Computed values

Q: What does r2SCAN+rVV10 give for Au2TcI6 (space group R-3)?
A: The formation energy is -0.1 eV/atom.

Q: What does r2SCANh give for BaSrCaP2 (space group P21/m)?
A: The theoretical least direct gap is 2.31 eV, the density is 3.33 g/cm³ and the energy above competing phases is 5 meV/atom.

Q: What does r2SCAN+rVV10 give for MgBePH (space group P3m1)?
A: The density is 2.26 g/cm³, the energy above competing phases is 71 meV/atom, the cohesive energy is 3.30 eV/atom and the states at Fermi level is 0.01 per eV per atom.

In experiments on ZnSeO3 (β), the density is 4.71 g/cm³.
Task: estimate the r²SCAN result for zinc selenite (space group Pnma).
Answer: density 5.57 g/cm³, energy above competing phases 44 meV/atom and cohesive energy 3.65 eV/atom

Q: What does r²SCAN give for LiMn2Ge (space group Cmcm)?
A: The density is 5.50 g/cm³, the cohesive energy is 3.20 eV/atom and the states at Fermi level is 0.29 per eV per atom.

Task: estimate the r2SCAN+U result for Ba2CrNpO6 (space group Fm-3m).
Answer: theoretical least direct gap 0.76 eV

Task: estimate the r²SCAN result for BaAg2GeS4 (space group I222).
Answer: magnetic moment 0.0 μB/atom

Task: estimate the r2SCAN+U result for KMn5O10 (space group I4/m).
Answer: density 4.49 g/cm³ and energy above competing phases -10 meV/atom

Task: estimate the PBE result for Mn3GaC (space group R-3m).
Answer: formation energy -0.1 eV/atom

Task: estimate the r²SCAN result for PdPO4 (space group C2/c).
Answer: theoretical least direct gap 0.73 eV

Task: estimate the r²SCAN result for Mn3RhGe4 (space group R3).
Answer: largest atomic moment 3.08 μB, magnetisation 0.86 T, size of the spin polarisation at Fermi level 2 % and lead of parallel spins over the best other order 9 meV per magnetic atom

Task: estimate the r2SCAN+rVV10 result for ordered TiSe0.5S1.5 (space group P-3m1).
Answer: density 3.75 g/cm³, energy above competing phases 4 meV/atom and cohesive energy 5.09 eV/atom